We ran r2SCAN on zinc atom replacing aluminum at the Σ3 [1$\bar{1}$0](112) symmetric tilt grain boundary in RhAl of CsCl type (substituting on the most compressed Al site, one solute atom per 0.87 nm²) (remark: not checked against measurements) and found that its solute segregation energy, referenced to a substitutional site in bulk RhAl (negative values favour segregation) is 0.16 eV.
When an F atom (bonded to Hf of the surface) of reacted ClF3 (split into ClF2 (on Hf and O) and F (on Hf)) on hydroxylated monoclinic HfO2(001), with 7.6 bridging OH per nm² (coverage 0.95 per nm²) is calculated with PBEsol ΔSCF on r²SCAN+rVV10 geometries (remark: its lab check passed, but had no case like this; other products may be lower), the binding energy E$_b$ of the fluorine 1s level with respect to the vacuum level of the surface without adsorbates (calibrated to one measured line) is 688.70 eV.
We ran r²SCAN+rVV10 on polar orthorhombic (Pca21) ZrO$_2$ with La on 6.25% of the cation sites and W on 3.12% of the cation sites (stress-free, one quasi-random Zr29La2WO64 cell, uniform polarization reversal with the polar and spacer layers swapping roles) and found that its V/N$_{cation}$ at the transition state is 34.74 Å^3 and its calculated E$_{gap}$ (at the transition state) is 3.13 eV.
When layered hexagonal (held flat) AlN with Be on 4.17% of the cation sites and Sn on 4.17% of the cation sites (stress-free, one quasi-random Al44Be2Sn2N48 cell) is calculated with HSE06 on r²SCAN+rVV10 geometries (remark: not checked against measurements), the valence band top measured from that of the wurtzite phase, using anion alignment is 1.14 eV and the conduction band edge position relative to the wurtzite conduction band edge, aligned at the anions is 0.44 eV.
We ran LAK on r²SCAN geometries on a Ga atom (bonded to 4 O; 3.66 Å from the defect) at an O vacancy (charge +2; the missing O was bonded to 3 Ga; nearest metals Ga at 1.6 Å, Ga at 2.4 Å, Ga at 3.1 Å, In at 3.3 Å and Ga at 3.6 Å) in non-crystalline In-Ga oxide of metal composition In:Ga = 1:5 (remark: such values missed their lab check; a learned potential made the glass; includes a lasting rearrangement of the glass; the sign means little, as η is near 1) and found that its ⁷¹Ga quadrupolar coupling constant C_Q is -13.8 MHz.
We ran harmonic transition-state theory on RPBE//rev-vdW-DF2 on the CHCN* → CHC* + N* step on a θ-CuAl$_2$(101) slab with mixed Al/Cu termination (remark: the surface itself rearranges) and found that its log10(k$_f$/s⁻¹) at 200 °C is -3.7, its log10(k$_f$/s⁻¹) at 300 °C is -0.9, its log10(k$_f$/s⁻¹) at 400 °C is 1.2 and its log10 of the site-normalized backward rate constant in s⁻¹ at unit coverages, 300 °C is 3.7.
We ran DD-PBE0 on HSE06 geometries on a complex of a Si substitutional on Ga and interstitial H (Si$_\text{Ga}$–H$_\text{i}$) in zincblende GaAs (F$\bar{4}$3m) (charge +1, spin 1/2, about C3v symmetry, nucleus: As with 1 H at 1.86 Å and 3 Ga at 2.43 Å, with the most spin) (remark: this charge is never the stable one; the isotropic part lacks core polarization) and found that its ⁷⁵As isotropic hfcc is 106 MHz and its b(⁷⁵As) (anisotropic hf term, A∥ = a + 2b) is 179 MHz.
When Cd on Si's site in 4H-SiC (P63mc) (4H polytype, charge 0, spin 1, on the hexagonal site of Si, about Cs symmetry, nucleus: Si with 4 C at 1.85 to 1.89 Å, 1.85 Å from the atom with the most spin, mean of 2 alike) is calculated with HSE06 (remark: rough, as it's sensitive to the k-mesh; the isotropic part lacks core polarization), the A$_{iso}$(²⁹Si) is 13.2 MHz and the anisotropic part b of the silicon-29 hyperfine interaction (where A∥ = a + 2b) is -0.76 MHz.
We ran binary-encounter-Bethe (BEB) theory on G0W0 levels//ωB97X-D3(BJ) on gaseous SO2F (name: fluorodioxosulfur) (remark: not checked against measurements) and found that its peak position of the electron-impact ionization cross section is 102 eV.
When a free-standing (001) nanofilm (thickness 1.07 nm) of TiSi$_2$ (Fddd) (with a the shortest axis and c the longest, 5 atomic layers, with 5.1 Cl atoms/nm² adsorbed in an ordered layer on the top face) is calculated with r2SCAN, the relaxed interlayer distance between layers 1 and 2 from the top is 2.146 Å, the relaxed interlayer distance between layers 2 and 3 from the top is 2.142 Å and the relaxed interlayer distance between layers 3 and 4 from the top is 2.144 Å.
We ran optB88-vdW//rev-vdW-DF2 on the reaction Ta(CH3O)2(NH2)* → Ta(CH3O)2* + NH2* on N-terminated ε-TaN(10-11) (remark: the same calculation in rev-vdW-DF2 missed its lab check) and found that its barrier height from the adsorbed reactant to the transition state is 0.60 eV.
When a complex of an Au substitutional and a Ga substitutional (Au$_\text{Si}$–Ga$_\text{Si}$) in diamond cubic Si (Fd$\bar{3}$m) (charge -1, spin 1/2, about Cs symmetry, nucleus: Si with 3 Si at 2.32 to 2.36 Å and 1 Au at 2.36 Å, 4.1 Å from the atom with the most spin) is calculated with HSE06 (remark: rough, as it's sensitive to the k-mesh; the isotropic part lacks core polarization), the A$_{iso}$(²⁹Si) is 27.2 MHz and the anisotropic part b of the silicon-29 hyperfine interaction (where A∥ = a + 2b) is 1.54 MHz.